r²SCAN, averaged at 300 K gives orthorhombic ordered Na0.5Li0.5AgO in #72 an average hole effective mass of 0.77 m0.

HSE06 gives tetragonal LuBeF5 in #85 a computed smallest direct gap of 9.82 eV.

r2SCAN gives monoclinic BaMg2(PO4)2 in #14 a ΔEf of -2.9 eV atom⁻¹.

HSE06 predicts that rhombohedral LiSbTe2 in #166 has a computed smallest direct gap of 1.18 eV.

r2SCAN predicts that trigonal NaLi2Zn3Sb3 in #156 has an average volume per atom of 21 A^3/atom.

linear response in PBEsol predicts that hexagonal RaPdCd in #189 has an electron-phonon coupling constant of 0.38.

r2SCAN predicts that ReIrB4 in P-6m2 has an average volume per atom of 9 A^3/atom.

isotropic Eliashberg theory in PBEsol predicts that Ta3AlC2 MAX phase has a superconducting Tc within the isotropic approximation to Eliashberg theory of 0.0 K.